ordered Mg0.4Hg0.2Zn0.4Se [No. 160]
functional: DFT-PBEsol
remark: without LO-TO splitting
top optical phonon: 319 cm⁻¹

Hf8Ga2SiGe [P422]
functional: DFT (LDA)
remark: doubtful: it includes the strain energy of another functional's geometry
energy of mixing from Hf4GaSi and Hf4GaGe in the I422 structure: -1.446 meV/atom

BiSbS2Te [Cm]
functional: HSE06+D3(BJ)
hole mass (harmonic mean over directions): 0.451 m_e
highest zone-centre vibration of the computed cell: 264.0 cm⁻¹

InGa2BSb3P [Cm]
functional: DFT-PBEsol
energy of formation: 0.10 eV per atom

BeZn3Te4 [Pm]
functional: HSEsol+SOC
calculated smallest direct gap: 2.206 eV

L11 PtCu [No. 166], under 9 GPa pressure
functional: DFT-HSE06
density of states within about 0.2 eV of the Fermi level: 0.285 states/eV per atom
mean Fermi velocity: 10.88 10⁵ m/s

ordered ZnS0.25Te0.75 [No. 8]
functional: PET-OMat-S (machine-learned potential)
volume: 27.0 Å³ per atom

CsInS2 [No. 166]
functional: DFT-r2SCAN
density: 4.777 g/cm³
mean distance to the nearest neighbour: 2.875 Å
lattice constant a: 3.959 Å
lattice constant c: 23.96 Å
mean distance from the Cs site to its 6 nearest neighbours: 3.454 Å

barium pernitride [No. 15]
functional: DFT-r2SCAN
electron-phonon coupling constant λ: 0.283
electrons' mean free path at 300 K: 9.453 nm

BaSn2O3 [Imma]
functional: DSH
calculated smallest direct gap: 1.873 eV

Ru5Al2 [No. 166]
functional: r²SCAN-L
net moment: 0.29 μB per atom

Zr2SnPtTe8 [No. 156]
functional: r²SCAN+D3(BJ)
density of states within about 0.4 eV of the Fermi level: 0.296 states/eV per atom

Pt6AgSb [No. 225], lattice parameters set to Pt6CuSb values
functional: WC
density of states within about 0.2 eV of the Fermi level: 0.721 states/eV per atom

Sr2NbO4 [No. 139], -1% strain applied along the [110] axis
functional: DFT-HSE06
volume: 14.5 Å³ per atom

MgTiCu2Ga2 [No. 164]
functional: DFT-r2SCAN
density: 6.204 g/cm³
mean distance to the nearest neighbour: 2.556 Å
lattice constant a: 4.181 Å
lattice constant c: 5.989 Å
mean distance from the Ti site to its 14 nearest neighbours: 2.790 Å

Sr2MnPbTe4 [No. 10]
functional: DFT-HSE06
volume: 33.8 Å³ per atom

TaTi5C6 [No. 164]
functional: DFT-r2SCAN
volume: 10.3 Å³ per atom

Hf3SnS8 [P2]
functional: MS-B86bl
volume: 22.4 Å³ per atom

ZrNi3B [No. 221]
functional: DFT-PBEsol
volume: 11.8 Å³ per atom

Fe2CoNiPd4P4 [No. 121]
functional: DFT-r2SCAN
energy of formation: -0.50 eV per atom

SrAuZn2Ga [No. 44]
functional: DFT-r2SCAN
density of states within about 0.2 eV of the Fermi level: 0.454 states/eV per atom
Drude plasma energy (mean over directions): 5.567 eV
resistivity times mean free path, ρλ (mean over directions): 12.74 10⁻¹⁶ Ω m²

CdMnCr4Se8 [F-43m], on the lattice of MgMnCr4Se8
functional: DFT-r2SCAN
net moment: 1.21 μB per atom

SiGe3O8 [P2]
functional: DFT-HSE06
remark: doubtful: it includes the strain energy of another functional's geometry
energy of mixing from GeO2 and SiO2 in the Pbcn structure: 12.40 meV/atom

GeSi2 [No. 164], +3% (0001) biaxial strain, out-of-plane dimension fixed
functional: SCAN+rVV10
energy relative to the unstrained cell: 24.57 meV/atom
mean in-plane stress, positive in tension: 6.120 GPa